Simulation summary

Task: estimate the HSE06 + one-dimensional multiphonon theory result for Y on Hf's site in monoclinic HfO2 in P21/c (net spin 1 μB at charge 0 and 0 μB at charge -1) (remark: the same atoms are lower as another defect; the host also self-traps holes; from an extrapolated curve; near or past the s-wave limit, so it only shows fast capture; such values missed their lab check badly, and real capture can be far faster).
Answer: direct nonradiative multiphonon hole capture cross section at T = 300 K, initial charge state -1 2.5e-13 cm², direct nonradiative multiphonon hole capture cross section at T = 150 K, initial charge state -1 2.4e-13 cm², direct nonradiative multiphonon hole capture cross section at T = 450 K, initial charge state -1 2.5e-13 cm², hole trapping coefficient at 300 K via direct multiphonon emission, trap charge state -1 prior to capture 1.7e-06 cm³/s and activation energy of the hole capture cross section near 300 K for charge state -1 0.00 eV